Simulation summary

Crystal	Symmetry	Theory	Field gradient Vzz (Pt) [×10²¹ V/m²]	Field gradient's asymmetry (Pt)
rhombohedral RuPd2Pt2	R-3m, no. 166	r2SCAN	7.02	0.00